- Bi₄V₂O₁₁ (space group P2₁/c, monoclinic): HSE assured HSE06 electron DOS effective mass 1.09 mₑ, HSE06 minimum same-k energy spacing from the lowest conduction band to the next near the conduction band minimum (up to 5 eV) 0.05 eV